[B3PW91] defect chalcopyrite ZnAl2Te4, Pb substituting for Al (site 2 of 2), 1 in every 10 substituted: calculated largest spacing between adjacent energy levels near the Fermi level = 1.176 eV, M_tot per cell = 1 μB, largest atomic spin magnetic moment = 0.155 μB
[HSE06] V7Co6 (space group R-3m), (10-11) surface, 8.0 Å film: calculated band gap = 0.00 eV
[r2SCAN] TaIrSi (space group Pnma), Nb substituting for Ta, 1 in every 8 substituted: lattice parameter a = 6.403 Å, b = 3.783 Å, cell length c = 7.276 Å, average distance from the dopant site to its 15 nearest neighbors = 2.952 Å, relative change in volume per atom = 0.105 %
[vdW-DF-cx] Au4Cu2Zn3, (001)-oriented film, ~12 Å thick, indexed on the ordered crystal's axes, outermost Au replaced by Ag: DOS within ~0.2 eV of E_F = 0.273 states/eV per atom
[LDA] Sc2CuNi5Ge (space group Cm) (remark: doubtful: it includes the strain energy of another functional's geometry): E_f = -0.43 eV atom⁻¹
[AM05] MnAg3Se4 (space group I-42m): calculated band gap = 0.00 eV
[SevenNet-l3i5 (machine-learned potential)] Sr4Ni3PdIn4 (space group Pm): atomic volume = 24.4 Å³/atom
[TASK] NaCuF3 (100) (space group Pnma), film thickness 11.1 Å: E_vac − E_VBM = 6.37 eV